Calculated properties

Q: What does HSE06 (partly with r2SCAN force constants) + T-matrix and Boltzmann transport give for an Al-for-Si substitution in 4H-SiC (4H polytype, Si(h) site, q = -1, no phonon-carrier scattering, defect concentration 1×10²⁰ cm⁻³) (remark: the same calculation in r2SCAN missed its lab check on dopants that give free carriers; the defect's scattering is probably a little low)?
A: The lattice thermal conductivity perpendicular to the c axis at 300 K is 446 W/(m·K) and the lattice thermal conductivity along the c axis at 300 K is 368 W/(m·K).